First-principles data

Within LDA, Te-site P in tantalum(IV) telluride [P6₃/mmc] (1 out of 16) (remark: doubtful: it includes the strain energy of another functional's geometry) is found to have a ΔE_sub of 0.19 eV.

S-site Br in Sb₂STe₂ [R3m] (1 out of 7) was studied in PET-OMat-S+D3(BJ) (machine-learned potential), where its ΔE_sub equals -0.59 eV.

F substituting for O (2-fold site) in Ba2LaCu2TaO8 [P4/mmm] (1 in 16) was studied in GGA-PBE, where its ΔE_sub equals -0.98 eV.

Within GGA-PBEsol, Si-site Sb (next to 3 Ge, 5 Mo and 2 Si) in Mo₃GeSi₅ [Fmm2] (1 out of 15) is found to have a ΔE_sub of 2.26 eV.